Simulation summary

Formula & Space group & Functional & Result \\
\hline
Ca-Ag-Al compound CaAg$_{7}$Al$_{5}$ & Imm2 & DFT-r2SCAN & atomic volume 17.6 A^3/atom \\
C30H28N2O14Zn3 & P-1 & r2SCAN+rVV10 & energy above the ground-state hull 156 meV atom⁻¹; cohesive energy (E$_{coh}$) 5.03 eV/atom; density ρ 1.82 g/cm3 \\
barium chromium thorium telluride Ba$_{2}$CrThTe$_{7}$ & Pnma & r2SCAN+rVV10 & atomic volume 33.9 A^3/atom \\
La-Au-Al compound LaAu$_{11}$Al & C2/m & DFT-r2SCAN & R at λ = 450 nm 49 %; R at λ = 550 nm 65 %; R at λ = 633 nm 68 %; R at λ = 650 nm 68 % \\
yttrium iron rhodium boride Y$_{2}$Fe$_{4}$RhB$_{4}$ & Fmmm & DFT-r2SCAN & atomic volume 12.1 A^3/atom \\
Tb-Rh-Sn compound Tb$_{2}$Rh$_{3}$Sn$_{5}$ & Cmc2$_{1}$ & DFT-r2SCAN & 5d-projected electron count per Tb site in the occupied bands 2.2; Tb 5d-band center vs. E$_{F}$ (occupied states) -2.51 eV; 4d-projected electron count per Rh site in the occupied bands 8.5; Rh 4d-band center vs. E$_{F}$ (occupied states) -2.47 eV; 5s-projected electron count per Sn site in the occupied bands 1.3; Sn 5s-band center vs. E$_{F}$ (occupied states) -7.70 eV \\
K$_{2}$SBr$_{6}$ & Fm$\bar{3}$m & r2SCAN+rVV10 & m$_{e}$* (DOS) 0.80 m0; effective density of states for electrons at room temperature 1.8e+19 cm⁻³; energy separation to the next conduction band 1.40 eV; hole eff. mass 1.3 m0; m*$_{DOS}$,h 5.4 m0; effective density of states at the valence band edge at room temperature 3.1e+20 cm⁻³ \\
magnesium gold gallium selenide Mg$_{2}$AuGaSe$_{4}$ & I$\bar{4}$2m & r2SCAN+rVV10 & band gap pressure coefficient 67.3 meV/GPa; calculated change in band gap per unit volumetric strain -3.95 eV; calculated derivative of the smallest direct gap with respect to ln V -3.95 eV; bulk modulus of elasticity 58.7 GPa \\